DFT results

Within r2SCAN+rVV10, TlNaCs2As2 (Ibam, #72) is found to have an As NQCC (absolute value) of 142 MHz and a position of the highest-frequency peak in the arsenic NQR spectrum of 70.8 MHz.
Within r2SCAN, Sn7Co2La3 (Cmmm, #65) is found to have a d ln M/d ln V of 6.39 and a bulk modulus (K) of 72.5 GPa.
Within r2SCAN+rVV10 shifted to the HSE06 gap, C5H9N2O4P (P2_1, #4) is found to have a RI at 589 nm (along b) of 1.65, a refractive index for 589 nm light polarised at an angle of 10° to the a-axis of 1.66 and an index of refraction at 589 nm almost perpendicular to the ab-plane of 1.83.
Within r2SCAN, ZnRh4Sc2Y (R-3m, #166) is found to have an average net Bader charge per Y atom of 1.59 e, an average net Bader charge per Sc atom of 1.57 e, an average net Bader charge per Rh atom of -1.24 e and an average net Bader charge per Zn atom of 0.22 e.